CsCl-type NiAl
functional: DFT (r2SCAN)
net magnetic moment μ: 0.00 μB per atom

NaP5 in Pnma
functional: hybrid DFT (HSE06)
computed lowest direct bandgap: 2.07 eV

NaLuCu6O8 in Pm-3
functional: r²SCAN+U
max. atomic moment: 0.60 μ_B
spontaneous magnetization: 0.00 T
energetic preference for ferromagnetism over the lowest-lying alternative ordering: -70 meV per magnetic atom

TbCoGa5 in P4/mmm
functional: isotropic Eliashberg theory in r²SCAN
superconducting transition temperature from isotropic Eliashberg theory: 0.0 K

FeCr(PO4)2 in P2_1/m
functional: r²SCAN, with a whole hole
σ_abs at the first O K-edge XAS peak (FCH): 0.342 Mb
position of the lowest-energy peak in the oxygen K-edge X-ray absorption spectrum calculated with a full 1s core hole: 532.54 eV
position of the first maximum in the first derivative of the full-core-hole O K-edge XAS spectrum: 530.9 eV
energy of the strongest O K-edge peak (full core hole): 536.7 eV

AgBSe2 in Cc
functional: r²SCAN+rVV10 with the gap of HSE06, with independent particles
highest principal refractive index n_max (1550 nm): 2.88

Fe3Pd13(100) slab in Amm2
functional: DFT (r2SCAN)
γ_surf: 1.76 J m-2

Cu2MgIn2S5 in Cm
functional: phonons at Γ and the response to a field (r²SCAN)
low-frequency dielectric constant used as input to AMSET: 10.2
effective polar optical phonon energy: 35 meV

Y4GeS3(100) slab in Pm-3m
functional: DFT (r2SCAN)
γ_surf: 0.74 J m-2

NaLu2F7 in Cmm2
functional: hybrid DFT (HSE06)
computed band-gap energy: 8.45 eV

CaCu5-type YCu5(21-31) slab
functional: DFT (r2SCAN)
γ_surf: 1.59 J m-2

dolomite-type SrMg(CO3)2, temperature: 300
functional: hybrid DFT (HSE06)
highest principal lattice thermal conductivity at 300 K from the Peierls–Boltzmann equation with the HSE06 hybrid functional: 3.21 W/m-K
orientation-averaged phonon thermal conductivity at 300 K excluding phonon-isotope scattering (BTE with the HSE06 hybrid functional): 2.97 W/m-K
τ_4ph⁻¹/τ_tot⁻¹ for heat-carrying phonons at T = 300 K (HSE06, Boltzmann equation): 24.8 %
thermal-conductivity-weighted median phonon mean free path at 300 K from HSE06 BTE calculations: 11.8 nm
300 K lattice thermal conductivity (LTC) along a from the Peierls–Boltzmann equation using HSE06: 3.21 W/m-K
lattice thermal conductivity along the b axis at 300 K from the Boltzmann transport equation with HSE06: 3.21 W/m-K